{"formula": "NaAlPb2O6", "sg": "R3", "case": "neutral Al-on-Pb antisite (site 2 of 2), 40-atom cell", "xc": "mBJ", "calculated electronic gap between occupied and empty levels [eV]": 0.570}
{"formula": "BaInSb", "sg": "Pnma", "case": "Ge_Sb, 1 in 8", "xc": "r²SCAN", "calculated electronic gap between occupied and empty levels [eV]": 0.000}
{"formula": "Si8CGe7", "sg": "Cm", "xc": "GFN1-xTB (tight binding)", "calculated electronic gap between occupied and empty levels [eV]": 0.000}
{"formula": "1T-titanium(IV) sulfide", "case": "Ba_Ti, 25% Ba", "xc": "r2SCAN+D3(BJ)", "calculated electronic gap between occupied and empty levels [eV]": 0.000}
{"formula": "TiC2O6", "sg": "P21/c", "case": "B_C, 25% B", "xc": "evGW0@r2SCAN", "calculated electronic gap between occupied and empty levels [eV]": 3.144}
{"formula": "Mg3Cd3Se4Te2", "sg": "P3m1", "case": "As_Te (next to 4 Cd), 1 in 8", "xc": "HSE", "calculated electronic gap between occupied and empty levels [eV]": 0.000}
{"formula": "RbGeFBr2", "sg": "P21/m", "case": "neutral V_F, 40-atom cell", "xc": "LDA", "calculated electronic gap between occupied and empty levels [eV]": 0.901}
{"formula": "Hg2ZnSTe2", "sg": "P3m1", "xc": "TPSSh", "calculated electronic gap between occupied and empty levels [eV]": 0.141}
{"formula": "Ga5AlN5As", "sg": "P3m1", "xc": "PBEsol+D3(BJ)", "calculated electronic gap between occupied and empty levels [eV]": 0.000}
{"formula": "tetragonal strontium titanium oxide", "sg": "I4/mcm", "case": "W_Ti, 1 in 8", "xc": "r2SCAN+D3(BJ)-ATM", "calculated electronic gap between occupied and empty levels [eV]": 0.000}
{"formula": "Mn2Cr3AlSe8", "sg": "R-3m", "case": "neutral Mn_Cr, 28-atom cell", "xc": "GGA-PBEsol", "calculated electronic gap between occupied and empty levels [eV]": 0.000}
{"formula": "AuCuIn2Te4", "sg": "I-42m", "xc": "r²SCAN", "calculated electronic gap between occupied and empty levels [eV]": 0.000}
{"formula": "BaSi2", "sg": "P4332", "case": "Sc substituting for Ba, 1 in 8", "xc": "r²SCAN", "calculated electronic gap between occupied and empty levels [eV]": 0.000}
{"formula": "AuGaS2", "sg": "Cc", "case": "Sn_Ga, 1 in 8", "xc": "r2SCAN+D3(BJ)-ATM", "calculated electronic gap between occupied and empty levels [eV]": 0.366}
{"formula": "SnSb2Te4", "sg": "R-3m", "case": "Ga_Sb, 1 in 8", "xc": "HSE", "calculated electronic gap between occupied and empty levels [eV]": 0.248}
{"formula": "WMoSeTe3", "sg": "P3m1", "case": "Sb_W (next to 6 Se), 25% Sb", "xc": "rVV10", "calculated electronic gap between occupied and empty levels [eV]": 0.000}
{"formula": "pyrochlore calcium pyrotantalate", "case": "Fe_Ta, 1 in 8", "xc": "PBEsol0", "calculated electronic gap between occupied and empty levels [eV]": 1.236, "total spin moment per cell [μ_B]": 3, "largest atomic spin magnetic moment [μ_B]": 2.780}
{"formula": "SnGeTe2", "sg": "C2", "case": "neutral V_Sn (site 3 of 3), 36-atom cell", "xc": "GGA-PBEsol", "calculated electronic gap between occupied and empty levels [eV]": 0.000}
{"formula": "ilmenite-type magnesium metagermanate", "case": "Ru_Ge, 1 in 8", "xc": "HSE", "calculated electronic gap between occupied and empty levels [eV]": 2.314, "total spin moment per cell [μ_B]": 2, "largest atomic spin magnetic moment [μ_B]": 1.621}
{"formula": "Ga3Al5N4P4", "sg": "Pm", "case": "neutral N vacancy (next to 2 Al and 2 Ga), 32-atom cell", "xc": "HSE", "calculated electronic gap between occupied and empty levels [eV]": 0.000}
{"formula": "zinc telluride (ZnTe)", "sg": "P6422", "case": "Pt_Zn, 1 in 12", "xc": "mBEEF", "calculated electronic gap between occupied and empty levels [eV]": 0.000}
{"formula": "SnSi2Ge3", "sg": "Cc", "case": "neutral V_Sn, 36-atom cell", "xc": "GGA-PBEsol", "calculated electronic gap between occupied and empty levels [eV]": 0.000}
{"formula": "W2CrSe4Te2", "sg": "P3m1", "xc": "DD-RSH-CAM", "remark": "not the ground state; doubtful: the cells may be in different spin or electronic states, so their differences needn't come from the stated change", "calculated electronic gap between occupied and empty levels [eV]": 1.193}
{"formula": "MgAg2SnSe4", "sg": "I-42m", "case": "Mn_Ag, 1 in 10", "xc": "GGA-PBEsol", "remark": "doubtful: the moment doesn't fit the electron count, so bands are partly filled on this k-mesh", "calculated electronic gap between occupied and empty levels [eV]": 0.000}
{"formula": "potassium trifluorostannate(II) (KSnF3)", "sg": "R-3", "case": "O_F, 16.7% O", "xc": "mBJ", "calculated electronic gap between occupied and empty levels [eV]": 2.479}
{"formula": "InGa5AsSb5", "sg": "P2", "case": "neutral V_Ga (site 1 of 3), 24-atom cell", "xc": "optB88-vdW", "calculated electronic gap between occupied and empty levels [eV]": 0.000}
{"formula": "CaCrF6", "sg": "R-3", "case": "Zn_Ca, 1 in 4", "xc": "r2SCANh", "calculated electronic gap between occupied and empty levels [eV]": 2.184, "total spin moment per cell [μ_B]": 8, "largest atomic spin magnetic moment [μ_B]": 1.740}
{"formula": "Ca2Al2Se5", "sg": "P-3m1", "case": "P substituting for Se (6-fold site), 1 in 20", "xc": "DD-r2SCANH", "calculated electronic gap between occupied and empty levels [eV]": 0.000}
{"formula": "stannite Cu2HgGeS4", "sg": "I-42m", "case": "Te_Cu, 1 in 10", "xc": "SOGGA", "calculated electronic gap between occupied and empty levels [eV]": 0.000}
{"formula": "Mg2FeTaO6", "sg": "R3", "case": "Cl_O (site 1 of 2), 16.7% Cl", "xc": "HSE", "remark": "not the ground state", "calculated electronic gap between occupied and empty levels [eV]": 3.530, "total spin moment per cell [μ_B]": 4, "largest atomic spin magnetic moment [μ_B]": 3.490}
{"formula": "InGaB2As4", "sg": "P1", "case": "Ge_Ga, 1 in 4", "xc": "GGA-PBEsol", "calculated electronic gap between occupied and empty levels [eV]": 0.000}
{"formula": "In2GaAs3", "sg": "P21", "case": "neutral As_i, 24-atom cell", "xc": "GGA-PBEsol", "calculated electronic gap between occupied and empty levels [eV]": 0.000}